DFT results

## La3Au3Sb4 (I-43d)
r²SCAN results
aa component of the lattice thermal conductivity tensor at 300 K (BTE with r2SCAN force constants): 1.51 W/m-K
κph(300 K) parallel to b from the Peierls–Boltzmann equation at the r²SCAN level: 1.51 W/m-K
lattice thermal conductivity along the c axis at 300 K (BTE, r2SCAN): 1.51 W/m-K
phonon MFP at 50% of cumulative κL at 300 K from the Boltzmann transport equation with r2SCAN: 49.6 nm
mean κ_lat at 300 K with no phonon–isotope scattering (r2SCAN phonon BTE): 1.51 W/m-K
4ph scattering rate Γ_4ph normalised by the total rate for heat-carrying modes at 300 K (BTE with r2SCAN force constants): 5.2 %

## Cu2InAlS4 (I-4)
Boltzmann equation in the hybrid HSE06 results
coherence fraction κC/κL at 300 K (HSE06, BTE): 2.13 %
lattice thermal conductivity anisotropy ratio κ_max/κ_min at 300 K (BTE, HSE06): 1.01
lattice thermal conductivity along the least conductive direction at 300 K (BTE, HSE06): 5.98 W/m-K
average phonon linewidth-to-frequency ratio at 300 K from the Boltzmann transport equation with HSE06: 3.56 %
directionally averaged HSE06 κL at 300 K: 6 W/m-K

## Sr3Mg4Ge4 (No. 71)
r²SCAN+rVV10 results
shear modulus of elasticity: 41 GPa
modulus of elasticity in tension: 97 GPa

## Ag2O3 (No. 43)
r²SCAN results
static dielectric constant ε0: 13.0

## SrPd3Zn2 (No. 191)
r²SCAN, from the Fermi surface results
direction-averaged plasma frequency: 5.23 eV

## MgTe2O5 (No. 60)
r²SCAN results
aa component of the lattice thermal conductivity tensor at 300 K (BTE with r2SCAN force constants): 2.96 W/m-K
κph(300 K) parallel to b from the Peierls–Boltzmann equation at the r²SCAN level: 2.54 W/m-K
lattice thermal conductivity along the c axis at 300 K (BTE, r2SCAN): 2.38 W/m-K
phonon MFP at 50% of cumulative κL at 300 K from the Boltzmann transport equation with r2SCAN: 22.8 nm
mean κ_lat at 300 K with no phonon–isotope scattering (r2SCAN phonon BTE): 2.65 W/m-K
4ph scattering rate Γ_4ph normalised by the total rate for heat-carrying modes at 300 K (BTE with r2SCAN force constants): 7.1 %

## Cs3BiO3 (No. 198)
r²SCAN+rVV10 results
formation energy from the elements: -1.55 eV/atom

## Zn5Se4S (1 2 0) surface (No. 82)
r²SCAN results
surface formation energy: 0.44 J m-2

## NaGdTiO4 (No. 57)
r²SCAN+U results
formation energy from the elements: -3.25 eV/atom

## Zn2SnGeAs4 (I-4)
r²SCAN results
bulk modulus B0: 66 GPa

## Ba3ThSe7 (No. 44)
r²SCAN+rVV10 results
bulk modulus B0: 44 GPa

## AgUF6 (No. 84), element: F
harmonic phonons (r²SCAN+U, with PBEsol+U's Born charges) results
RMS displacement of F along one axis at 0 K (r2SCAN+U): 0.0705 Å
RMS displacement of F along one axis at 298 K (r2SCAN+U): 0.151 Å

## Hf2NiGa3 (02-21) surface (No. 166), NM calculation
GGA-PBEsol results
vacuum work function: 4.16 eV

## LaGaSe2 (R-3m), temperature: 600, bands: hse06, carriers: holes, doping: 19
perturbation theory (r²SCAN) results
high-frequency dielectric constant used as input to AMSET: 8.0

## Al2(C8H22N2)(PO4)2F2 (P-1)
r²SCAN+D4 results
formation energy from the elements: -1.05 eV/atom

## Cs6PbF8 (R-3)
PBE0 results
computed band gap: 6.79 eV

## Sc6ZnTe2 (No. 189)
r²SCAN results
magnetic moment per atom: 0.00 μB/atom

## ZrAgZn (No. 194)
r²SCAN results
magnetic moment per atom: 0.00 μB/atom

## CuHg2AlTe4 (No. 31)
HSE results
computed band gap: 0.95 eV

## Nb4ZnSi (P4/mcc), (310) surface
r²SCAN results
vacuum work function: 3.85 eV

## K2Zn2O3 (No. 14)
HSE results
remark: or more
smallest HSE06 direct gap between the first and second conduction bands near the band edge: 3 eV

## CsMgScSe3 (No. 63)
TASK results
computed energy difference ΔEg between the smallest direct and fundamental band gaps in TASK: 0.21 eV

## Ba4GaO (No. 63)
r²SCAN results
shear modulus of elasticity: 8 GPa
modulus of elasticity in tension: 20 GPa

## Sc2GeTe4 (No. 12), temperature: 300, mass of: Ge, mass: 207.2
Boltzmann equation in r²SCAN+rVV10, with Ge's mass set to 207.2 results
Tr(κph)/3 at T = 300 K from the phonon Boltzmann equation at the r2SCAN level, with one atomic species assigned a different mass: 0.88 W/m-K
lattice thermal conductivity along the most conductive direction at 300 K (BTE, r2SCAN, atomic mass of one element changed): 1.01 W/m-K
minimum over directions of the lattice thermal conductivity κl at 300 K from r2SCAN Boltzmann transport with mass substitution on one element: 0.77 W/m-K
κ_lat anisotropy ratio (max/min) at 300 K from the r2SCAN phonon BTE with mass substitution on a single element: 1.30
κ_lat (avg., isotopically pure, 300 K, r2SCAN-BTE, mass of one element modified): 0.88 W/m-K
mean relative phonon linewidth at 300 K (BTE, r2SCAN, one element's mass changed): 4.87 %